Calculated properties

Q: What does r²SCAN ΔSCF on r²SCAN+rVV10 geometries give for a C atom (bonded to 3 H and C; 1.4 Å above the adsorbate-free surface's top heavy atom; one of 2 alike) of intact adsorbed InEt3 on (101) face of alpha-cristobalite SiO2 carrying 4.9 hydroxyls per square nanometre as single silanols (areal coverage of 0.61 per square nanometer) (remark: not checked against measurements)?
A: The core-level C 1s binding-energy shift (relative to C bonded to 3 H and C in gaseous InEt3) is -0.89 eV, the initial-state part of the C 1s shift (relative to C bonded to 3 H and C in gaseous InEt3) is -0.18 eV and the final-state (screening) part of the C 1s shift (relative to C bonded to 3 H and C in gaseous InEt3) is -0.71 eV.